Calculated properties

Q: What does AM05 give for rhombohedral BiCl₆Li (space group R3̄, No. 148)?
A: The formation energy is -0.93 eV/atom.

Task: estimate the MACE-MPA-0 (machine-learned potential) result for tetragonal MgS₂Sn (space group P4/mmm, No. 123).
Answer: formation energy -0.79 eV/atom

Task: estimate the PBE+D3(BJ) result for trigonal MoNbS₃Se (space group P3m1, No. 156).
Answer: formation energy -0.99 eV/atom

Task: estimate the DFT-LDA result for monoclinic Ge₂MgO₄Sn (space group Cm, No. 8) (remark: doubtful: it includes the strain energy of another functional's geometry).
Answer: formation energy -1.62 eV/atom

Task: estimate the DFT-LDA result for orthorhombic AlB₃N₄ (space group Imm2, No. 44) (remark: doubtful: it includes the strain energy of another functional's geometry).
Answer: formation energy -1.35 eV/atom

Task: estimate the LAK result for monoclinic AsIn₄P₂Sb (space group C2, No. 5) (remark: doubtful: it includes the strain energy of another functional's geometry).
Answer: formation energy -0.38 eV/atom

Q: What does DFT (PBE) give for orthorhombic FeMoP (space group Pnma, No. 62)?
A: The formation energy is -0.61 eV/atom.

Q: What does r²SCAN+rVV10 give for monoclinic PtSe₄W (space group P2/m, No. 10) (remark: doubtful: it includes the strain energy of another functional's geometry)?
A: The formation energy is -0.25 eV/atom.

Task: estimate the r2SCAN meta-GGA result for trigonal Cu₂InO₄Sc (space group P312, No. 149) (remark: doubtful: it includes the strain energy of another functional's geometry).
Answer: formation energy -1.97 eV/atom

Q: What does DFT (PBEsol) give for orthorhombic CdISbSn (space group Pmmn, No. 59)?
A: The formation energy is -0.18 eV/atom.

Q: What does DFT (PBEsol) give for tetragonal FeGeNi₃Zn₃ (space group P4mm, No. 99)?
A: The formation energy is -0.10 eV/atom.

Q: What does DFT (PBE) give for hexagonal DyGa₃Ni₂ (space group P6/mmm, No. 191)?
A: The formation energy is -0.56 eV/atom.

Task: estimate the PET-OMat-S (machine-learned potential) result for monoclinic ordered Sn₀.₅Ge₀.₃Si₀.₂ (space group Cm, No. 8).
Answer: formation energy 0.08 eV/atom

Q: What does DFT (PBEsol) give for monoclinic ordered In₀.₅Ga₀.₅P (space group Cm, No. 8)?
A: The formation energy is -0.29 eV/atom.

Task: estimate the r2SCAN meta-GGA result for hexagonal Co₂Li (space group P6₃/mmc, No. 194) (ferromagnetic) (remark: doubtful: it includes the strain energy of another functional's geometry).
Answer: formation energy 0.17 eV/atom

Q: What does PET-MAD-S 1.6 (machine-learned potential) give for tetragonal MgPbS₂ (space group P4/mmm, No. 123)?
A: The formation energy is -1.02 eV/atom.

Q: What does optB88-vdW give for orthorhombic ordered KCl₀.₆Br₀.₄ (space group Immm, No. 71)?
A: The formation energy is -2.27 eV/atom.

Task: estimate the rev-vdW-DF2 result for tetragonal CoO₆RuSb₂ (space group P4mm, No. 99).
Answer: formation energy -1.02 eV/atom

Q: What does DFT (PBEsol) give for GeTiO3 (space group P4mm) (remark: doubtful: it includes the strain energy of another functional's geometry)?
A: The formation energy is -2.22 eV/atom.

Q: What does MACE-MPA-0 (machine-learned potential) give for monoclinic Se₅TaV (space group Pm, No. 6)?
A: The formation energy is -0.45 eV/atom.

Q: What does WC give for hexagonal CInLaNb (space group P6₃mc, No. 186) (remark: doubtful: it includes the strain energy of another functional's geometry)?
A: The formation energy is -0.30 eV/atom.

Task: estimate the PBE+rVV10L result for trigonal Co₈TaTi₂W (space group P3m1, No. 156) (remark: doubtful: it includes the strain energy of another functional's geometry).
Answer: formation energy -0.20 eV/atom

Q: What does MACE-MPA-0 (machine-learned potential) give for rhombohedral Au₂InLi₄Sn (space group R3m, No. 160)?
A: The formation energy is -0.51 eV/atom.

Q: What does DFT-LDA give for monoclinic AgP₂Se₆V (space group C2, No. 5) (remark: doubtful: it includes the strain energy of another functional's geometry)?
A: The formation energy is -0.20 eV/atom.

Q: What does SevenNet-l3i5 (machine-learned potential) give for tetragonal Ge₂NbO₆Zr (space group P4/mmm, No. 123)?
A: The formation energy is -1.88 eV/atom.

Task: estimate the MACE-MPA-0 (machine-learned potential) result for Zr5C2O3 (space group R-3m).
Answer: formation energy -1.87 eV/atom

Task: estimate the DFT (PBEsol) result for cubic ordered CaTe₀.₇₅Se₀.₂₅ (space group Pm3̄m, No. 221).
Answer: formation energy -1.72 eV/atom

Q: What does DFT (PBE) give for tetragonal NaO₁₀Ta₃Zn₂ (space group P4/mmm, No. 123)?
A: The formation energy is -2.08 eV/atom.

Task: estimate the DFT (PBEsol) result for tetragonal S₄TaY (space group P4̄m2, No. 115).
Answer: formation energy -1.16 eV/atom

Task: estimate the DFT (PBEsol) result for orthorhombic CGe₂Si₂Zr (space group Imm2, No. 44).
Answer: formation energy 0.09 eV/atom

Q: What does SevenNet-0 (machine-learned potential) give for orthorhombic GaInLa₂N₈Sc₄ (space group Cmmm, No. 65)?
A: The formation energy is -1.17 eV/atom.

Q: What does DFT-LDA give for cubic Rb₄S₄W (space group P4̄3m, No. 215) (remark: doubtful: it includes the strain energy of another functional's geometry)?
A: The formation energy is -0.86 eV/atom.